Cu₃Sn (P6₃/mmc, no. 194)
functional: r²SCAN
density ρ: 9.15 g cm⁻³
energy relative to the most stable decomposition products: 26 meV per atom
cohesive energy per atom: 3.71 eV per atom
N(EF): 0.24 per eV per atom
experiment: Cu3Sn (phase not stated): density = 8.9 g/cm³ (298 K)

Sc8MgC5 (C2/m)
functional: r²SCAN
density ρ: 3.13 g cm⁻³
energy relative to the most stable decomposition products: 26 meV per atom
cohesive energy per atom: 5.69 eV per atom
N(EF): 0.39 per eV per atom

ScRe₂O₆ (P2₁/c, no. 14)
functional: r2SCAN+rVV10
density ρ: 8.57 g cm⁻³
energy relative to the most stable decomposition products: 2 meV per atom
cohesive energy per atom: 6.47 eV per atom
N(EF): 0.33 per eV per atom

Y₁₆Bi₁₅CrO₄₈ (P1, no. 1)
functional: r²SCAN
density ρ: 7.02 g cm⁻³
cohesive energy per atom: 5.55 eV per atom

LiMnP3O9 (P-6c2)
functional: r2SCAN+U
density ρ: 2.89 g cm⁻³
energy relative to the most stable decomposition products: 55 meV per atom

SrPrCuSe₃ (Pnma, no. 62)
functional: r²SCAN
density ρ: 5.61 g cm⁻³
energy relative to the most stable decomposition products: -17 meV per atom

Na₈TbPaMo₈O₃₂ (I4̄, no. 82)
functional: r²SCAN
density ρ: 4.13 g cm⁻³
energy relative to the most stable decomposition products: -6 meV per atom

V₆NiGa (Pm3̄, no. 200)
functional: r²SCAN
density ρ: 6.96 g cm⁻³
energy relative to the most stable decomposition products: 35 meV per atom
cohesive energy per atom: 4.63 eV per atom
N(EF): 1.05 per eV per atom

Sr3Al2O6 (I4/mmm)
functional: r2SCAN+rVV10
density ρ: 4.88 g cm⁻³
energy relative to the most stable decomposition products: 26 meV per atom
cohesive energy per atom: 6.00 eV per atom

Ba₂NiIr (R3m, no. 160)
functional: r²SCAN
density ρ: 6.40 g cm⁻³
energy relative to the most stable decomposition products: 6 meV per atom
cohesive energy per atom: 4.15 eV per atom
N(EF): 0.34 per eV per atom

kesterite copper zinc tin selenide
functional: r²SCAN
density ρ: 5.63 g cm⁻³
energy relative to the most stable decomposition products: 6 meV per atom
cohesive energy per atom: 3.30 eV per atom
experiment: density = 5.68 g/cm³ (tetragonal, experimental)

RbBa₇W₈O₃₂ (P1, no. 1)
functional: B3LYP
density ρ: 5.91 g cm⁻³
energy relative to the most stable decomposition products: 39 meV per atom

Ca₂Pt₇InP₃ (I4̄m2, no. 119)
functional: r²SCAN
density ρ: 12.31 g cm⁻³
energy relative to the most stable decomposition products: -33 meV per atom
cohesive energy per atom: 5.29 eV per atom
N(EF): 0.31 per eV per atom

defect chalcopyrite zinc gallium telluride (I4̄, no. 82)
functional: r2SCAN+rVV10
density ρ: 5.62 g cm⁻³
energy relative to the most stable decomposition products: -17 meV per atom
cohesive energy per atom: 2.96 eV per atom
experiment: density = 5.67 g/cm³ (defect chalcopyrite, structure uncertain)

Ta₂C (ditantalum carbide) (Pbcn, no. 60)
functional: r²SCAN
density ρ: 15.03 g cm⁻³
energy relative to the most stable decomposition products: 51 meV per atom
cohesive energy per atom: 8.44 eV per atom
N(EF): 0.28 per eV per atom
experiment: Ta2C (P-3m1): density = 14.9 g/cm³ (X-ray density); Ta2C (hexagonal): cohesive energy = 8.58 eV per atom (atomization energy from thermochemical data at 298 K)

MgTe₂ (magnesium ditelluride) (P3̄m1, no. 164)
functional: vdW-DF3-opt2
density ρ: 5.37 g cm⁻³
energy relative to the most stable decomposition products: 268 meV per atom
N(EF): 0.82 per eV per atom